DFT results

| Compound | Case | Theory | Remark | Formation energy (against Ir(C2H4)2Cp(g)) [eV] |
|---|---|---|---|---|
| Ir(C2H4)2Cp adsorbed on Ir(211) precovered with 7.7 CO per nm² | 1.82 nm² cell | RPBE//rev-vdW-DF2 | the same calculation in rev-vdW-DF2 missed its lab check on clean surfaces | 1.96 |